Simulation summary

[DFT-r2SCAN] RbRuS₂O₈ (space group C2/m, monoclinic): shortest S–O bond length = 1.45 Å, shortest Ru–O bond length = 2.03 Å, shortest Rb–O bond length = 2.97 Å